DFT results

Within ωB97M-V/C-PCM//B3LYP-D4, the aqueous cleavage of the Si-N bond of SiCl(OH)2-NHSiH3 (a cluster model of nitride with leftover Cl) by F⁻ (3 additional explicit water molecules, 1 M etchant, associative mechanism) (remark: this method missed its lab check) is found to have a Gibbs energy of the reactant complex relative to the separated reactants (25 °C) of 3.1 kJ/mol, a Gibbs energy of the first transition state relative to the separated reactants (Si-F forms, 25 °C) of 21.8 kJ/mol, a Gibbs energy of the intermediate relative to the separated reactants (adduct, 25 °C) of -22.6 kJ/mol, a Gibbs energy of the second transition state relative to the separated reactants (Si-N breaks and 2 H transfers, 25 °C) of 71.1 kJ/mol and a Gibbs energy of the product complex relative to the separated reactants (25 °C) of -39.7 kJ/mol.

A Zr atom (bonded to 7 O at 2.06 to 2.40 Å; 4.8 Å into the amorphous ZrO2 from the electrode's outer plane) in a stack of amorphous ZrO2 between Pt(111) electrodes was studied in r²SCAN ΔSCF (remark: atoms' shifts narrowly missed their lab check; one small model of the interface; the oxide's binding energies are probably too high), where its difference of the Zr 3d binding energy from that of gaseous ZrF4 (the solid's counted from the Fermi level, and the gas's from the vacuum level) equals -9.63 eV.

An O atom (bonded to 1 In, 1 Ga and 1 Zn at 1.80 to 2.15 Å) in amorphous InGaZnO4 (cooled at 270 K/ps) (defect-free, quenched sample 3) was studied in HSE06 on r²SCAN geometries (remark: such values missed their lab check; a learned potential made the glass), where its quadrupole coupling C_Q of ¹⁷O equals 5.74 MHz.

HfCl4 adsorbed on a full inhibitor layer of 1,3-dimethylimidazol-2-ylidene (bound by IMe → C5H7N2* + ½ H2; 3.4 per nm²) on pristine Cu(111) (1.48 nm² of surface per supercell) was studied in r²SCAN+rVV10 (remark: the adsorbed precursor has a lower state, perhaps behind a barrier), where its shortest distance from the molecule's Hf to an inhibitor's C equals 2.62 Å, its height of the precursor's Hf above the undisturbed layer's top heavy atom equals 1.8 Å and its net Bader charge of the adsorbed molecule equals -0.18 e.

Within RPBE//rev-vdW-DF2, the reaction Rh(CH2CHCHCH2)Cp(g) + 19 O3(g) → Rh(s) + 9 CO2(g) + 9/2 H2(g) + 19 O2(g) + H2O(g) (remark: this method missed its lab check, putting depositions too far uphill) is found to have an electronic reaction energy of -66.58 eV, a reaction free energy with each gas at 1 bar (200 °C) of -75.79 eV, a reaction free energy with each gas at 1 bar (300 °C) of -77.63 eV and a reaction free energy with each gas at 1 bar (400 °C) of -79.44 eV.

Within r2SCAN, an In atom (neighbours O at 2.04, 2.11, 2.13, 2.16, 2.17 and 2.54 Å; nearest metal Zn at 3.16 Å; 3.64 Å from the defect) at an O vacancy (charge +2; the missing O was bonded to 1 In and 2 Ga; nearest metals Ga at 2.3 Å, In at 2.5 Å, Ga at 2.6 Å, In at 3.1 Å and In at 3.6 Å) in amorphous In-Ga-Zn oxide (In:Ga:Zn = 2:1:1) (remark: such values missed their lab check, which had only other elements; a learned potential made the glass) is found to have a quadrupole coupling C_Q of ¹¹⁵In of 250 MHz and a field-gradient asymmetry η of 0.63.

The reaction O-Hf(NEtMe)3* → O-Hf(NEtMe)(NMeCHMe)* + HNEtMe (hydrogen transfer between ligands; following O-H* + Hf(NEtMe)4 → O-Hf(NEtMe)3* + HNEtMe; the grafted Hf is bonded to two O of the surface) on hydroxylated monoclinic HfO2(-111), with 2.3 terminal OH and 2.3 bridging OH per nm² (1.31 nm² cell) was studied in r²SCAN+rVV10, where its Bader charge of the reacting Hf atom at the transition state equals 2.47 e, its Bader charge of the reacting C atom at the transition state equals -0.03 e, its Bader charge of the reacting H atom at the transition state equals 0.29 e and its Bader charge of the reacting N atom at the transition state equals -1.23 e.

Within optB88-vdW//rev-vdW-DF2, a SiBr2Cl2 surface species on C54-TiSi2(131) with Si and Ti in the outermost layer (axis lengths a < b < c) (remark: the same calculation in rev-vdW-DF2 missed its lab check on binding energies; some starts fell apart, so it may be short-lived) is found to have a harmonic free energy of adsorption at 10 Pa (200 °C) of 0.30 eV, a harmonic free energy of adsorption at 10 Pa (300 °C) of 0.56 eV and a harmonic free energy of adsorption at 10 Pa (400 °C) of 0.81 eV.

Within r²SCAN with HSE06 band edges, Re replacing La (Re_La) in A-lanthanum sesquioxide (each chemical potential set to the energy per atom of the pure element) (remark: not checked against measurements) is found to have a formation energy with Fermi level in mid gap of 6.84 eV and a most stable charge with Fermi level in mid gap of 2 e.

Within r²SCAN+rVV10, the reaction Hf* + 4 F* + 4 H2(g) → Hf vacancy + HfH4(g) + 4 HF(g) at a top Hf atom (originally bonded to 6 F) on (100) HfF4 (periodic surface cell, 1.52 nm² in area) (remark: this method missed its lab check on which materials etch) is found to have an overall reaction energy per atom removed of 13.27 eV.

Within RPBE//rev-vdW-DF2, CH3CH(CH3)CH3(a) → CH3C(CH3)CH3(a) + H(a) on the Si-terminated (112) face of the tetragonal polymorph of WSi2 (remark: the reactant is unbound in this method, so this means little) is found to have an activation barrier from the adsorbed reactant of 1.64 eV.

Within transition-state theory on HSE06-D3(BJ)//r²SCAN+rVV10, the reaction As (adatom) + Si (top layer) → As (top layer) + Si (adatom) (an adatom's exchange into the top layer) on clean Si0.5Ge0.5(001)-(2×1) strained to Si (−2.0%) (slab model with a 2.36 nm² lateral cell) (remark: not checked against measurements; one random arrangement of the alloy) is found to have a log10 of the rate constant of crossing the barrier in s⁻¹ (400 °C) of 5.8, a log10 of the rate constant of crossing the barrier in s⁻¹ (600 °C) of 7.5, a log10 of the rate constant of crossing the barrier in s⁻¹ (800 °C) of 8.5 and a log10 of the rate constant of crossing the barrier in s⁻¹ (1000 °C) of 9.2.